Calculated properties

| Crystal | Space group | Case | Functional | Remark | Result |
|---|---|---|---|---|---|
| 4H-SiC | P63mc | Mg on Si's site next to Si on C's site, on the hexagonal site of Si and the quasi-cubic site of C, net spin 2 μB at charge +2 and 1 μB at charge +1, in a metastable form at charge +2 | HISS | it has rearranged away from the named sites; one charge is never the lowest (negative U); this method missed its lab check | transition level above valence band (+2/+1) 1.08 eV; transition level below conduction band (+2/+1) 2.60 eV |
| amorphous Ta3N5 | - | reaction Ta-N + H2 → Ta-H + H-N of one molecule with one Ta-N bond, at one 2.2 Å bond picked for a low transition state and for a low product, with the attacked Ta bonded to 6 N, and the leaving N to 3 Ta at angles of 94° and 172° to the bond | r²SCAN+rVV10 | not checked against measurements; a learned potential made the glass; the search is unsure in glasses with a metal | energy of the molecule beside the bond before it reacts (relative to the free gas and the empty glass) 0.47 eV |
| hydroxylated wz-ZnO(0001) (5.6 μ-OH nm⁻²) | - | surface Zn atom (bonded to 4 O; 1.3 Å below the adsorbate-free surface's top heavy atom) beside intact adsorbed H2S, coverage 0.92 per nm² | r²SCAN+rVV10 | the slab has an unscreened polarization field; at best metastable, as a reacted form is lower; a bond of the surface opens | shortest bond length Zn-O 1.97 Å; longest bond length Zn-O 2.09 Å |
| otherwise H-terminated Si(110) | - | band of the symmetric B-H stretch of BH2 bonded to Ge (one mode per cell) at the reacting site after the step BH3(g) → BH2* + H* (at two bonded surface atoms (bare Ge and bare Ge)), 1.3 nm² cell | rev-vdW-DF2 | the product may have lower forms | mean length of the stretching bonds 1.199 Å |
| tantalum(IV) carbide | Fm-3m | vanadium at the tantalum position | r²SCAN | not checked against measurements | solution energy (against bulk V and bulk Ta) 0.34 eV |
| an intermediate of the gas-phase ligand exchange Ni(acac)2 + Al(CH3)2Cl → Ni(acac)Cl + Al(acac)(CH3)2 | - | triplet, with both the old and the new bonds; acac: acetylacetonate | PBE0-D3(BJ)//ωB97X-D3(BJ) | not checked against measurements; a ground state's spin is unsure | enthalpy at 298 K relative to the separated reactants -146.5 kJ/mol |
| gas-phase dissociative electron attachment e⁻ + Ga(NH2)(NHtBu)2 → Ga(NH2)(NHtBu) + NHtBu⁻ | - | - | ωB97M-V//ωB97X-D3(BJ) | not checked against measurements | thermochemical threshold energy at 0 K 2.84 eV |
| attack of aqueous OH⁻ on the SiGe cluster model SiF3-Si(SiH3)2GeH3 with cleavage of the Si–Si bond | - | 3 further explicit waters, etchant at 1 mol/L, associative path | PBE0-D3(BJ)/SMD//B3LYP-D4 | this method missed its lab check | Gibbs energy barrier at 25 °C (largest rise from the reactants or any minimum reached first) 55.1 kJ/mol; log10 of the Eyring rate per bond in s⁻¹ (25 °C, 1 mol/L of etchant) 3.1 |
| diamond(100)-(2×1), with one H on each dimer atom, after replacing 1.0 H per nm² by Br | - | reaction H(surface) + 1/2 Br2(g) → Br(surface) + 1/2 H2(g), 1.01 nm² cell | r²SCAN+rVV10 | this method missed its lab check on metals | mean reaction energy (from zero up to this coverage) 0.00 eV |
| amorphous In-Ga oxide (In:Ga = 3:1) | - | Ga atom (bonded to 6 O at 1.97 to 2.08 Å), defect-free, quenched sample 7 | r²SCAN | such values missed their lab check; a learned potential made the glass | quadrupole coupling C_Q of ⁷¹Ga -14.4 MHz; field-gradient asymmetry η 0.06 |
| In–As bond cleavage in In(OH)2(H2O)-AsH2 (a cluster model of InAs) by HF in aqueous solution | - | 2 further explicit waters, etchant at 1 mol/L, a path on which the metal first binds the new group | ωB97M-V/SMD//B3LYP-D4 | this method missed its lab check; includes the metal's uptake of water; the metal may hold too few waters | Gibbs energy of the product complex relative to the separated reactants (25 °C) 14.0 kJ/mol |
| CH2 adsorbed on Ru/Si-terminated CsCl-type RuSi(110) precovered with 8.2 CH3 per nm² | - | 0.97 nm² cell | r²SCAN+rVV10//rev-vdW-DF2 | the same calculation in rev-vdW-DF2 missed its lab check on clean surfaces; the surface itself rearranges | formation energy (against CH4(g) and H2(g)) 1.47 eV; change in adsorption energy from the clean surface (positive if weaker) 0.17 eV |